crystal, symmetry, system, theory, remark, result
MoPt4(100), I4/m, 6.2 Å thick film, DFT-HSE06, -, WF 5.23 eV
P (phosphorus), Amm2, "neutral monovacancy (Vac(P)) (site 4 of 4), 24-atom supercell", HSE12, -, calculated energy gap between occupied and unoccupied states 0.826 eV; total spin magnetic moment of the cell 1 μB; highest spin magnetic moment among all atomic sites 0.336 μB
Ag3La2GaO6, C2/m, -, DFT (LDA), -, hole conductivity effective mass (directional harmonic mean) 1.538 m₀
Ti2Pt2S3Se5, Pm, "substitutional Cl on the S site (Cl(S)) (site 3 of 3), dopant: Cl, 16.7%", PBEsol+DMFT, -, largest persistent d-electron local moment in the paramagnet 0.130 μB; maximum instantaneous local moment of a d shell 1.478 μB
Pd3In2Sb, Cmcm, "(110) surface, 12.2 Å film", PET-OMat-S (machine-learned potential), -, specific surface energy 0.70 J/m2
KRhSe2(11-20), R3m, 9.6 Å thick film, r²SCAN+D3(BJ), -, specific surface energy 0.89 J/m2
HfNb4N5(100), I4/m, 7.0 Å thick film, r²SCAN+SOC, -, N(E) within ~0.2 eV of EF 0.399 states/eV per atom
In2GaAs2Sb(10-10), P-3m1, 6.8 Å thick film, DFT-HSE06, doubtful, N(E) within ~0.2 eV of EF 0.296 states/eV per atom
In2AlAs3, P63mc, "neutral native In interstitial (In(i)), 36-atom simulation cell, with respect to the elemental phases", DFT-r2SCAN, doubtful, E_f 2.96 eV
2H-TaS2, P63/mmc, "Hf substituting for Ta, 1 in 8", HSE06+D3(BJ), -, substitution energy -0.83 eV
Nb3MoCo3, P6mm, -, DFT-r2SCAN, -, Debye temperature derived from elastic moduli 507.2 K
CsSrBiBr6, P312, "neutral Br vacancy, 27-atom cell, from the pure elements", DFT-r2SCAN, -, E_f 2.81 eV
α-magnesium sesquicarbide(100), -, 15.8 Å thick film, DFT-HSE06, -, calculated VBM–CBM gap 2.17 eV
LaSn, Cmcm, "(001) surface, 6.6 Å film", DFT-HSE06, -, N(E) within ~0.2 eV of EF 0.977 states/eV per atom
Au2AgAl(110), P4/mmm, 4.4 Å thick film, AM05, -, calculated VBM–CBM gap 0.00 eV
LaRuRhAs2, I-4m2, -, DFT-r2SCAN, -, N(E) within ~0.4 eV of EF 0.533 states/eV per atom